DFT results

| crystal | symmetry | system | theory | result |
|---|---|---|---|---|
| ordered Ba0.5Ca0.5TiO3 | Amm2, #38 | under biaxial strain of +1.5% in the (010) plane | r²SCAN | unit-cell edge length a 7.935 angstrom; lattice parameter b 5.539 angstrom; unit cell dimension c 5.701 angstrom; density 4.892 g/cc; average nearest-neighbor distance 2.036 angstrom; shortest Ca nearest-neighbour distance 2.430 angstrom |
| Pt2Te | P6_3/mmc, #194 | - | SevenNet-l3i5 (machine-learned potential) | cell volume per atom 20 A^3/atom |